Calculations on cleavage along a (0001) plane doped with As at Ru sites in ruthenium (Ru) (space group No. 194) (1 As per 4 primitive in-plane unit cells (planar density 3.95 × 10¹⁴ cm⁻²), electrically neutral cell, fracture plane between layers initially 2.13 Å apart) with RPBE on rescaled r²SCAN geometries (remark: the same calculation in r2SCAN missed its lab check; may be of another magnetic state) yield a relaxed ΔW_sep per As atom (bulk-to-surface E_seg, negative if embrittling) of -1.89 eV and a change in relaxed work of separation ΔW_sep/W_sep,0 relative to the pure crystal of -24.0 %. Calculations on cleavage along a (111) plane doped with As at Si sites in silicon (Si) (space group No. 227) (1 As per 2 primitive in-plane unit cells (planar density 3.9 × 10¹⁴ cm⁻²), electrically neutral cell, fracture plane between layers initially 2.36 Å apart) with DFT-r2SCAN (remark: not checked against measurements; may depend on the slab's thickness; less certain, as the guest may lift the face's reconstruction) yield a relaxed ΔW_sep per As atom (bulk-to-surface E_seg, negative if embrittling) of -1.83 eV, a change in relaxed work of separation ΔW_sep/W_sep,0 relative to the pure crystal of -37.8 % and a Griffith work of fracture after relaxation (both fracture surfaces together) of 1.883 J m⁻².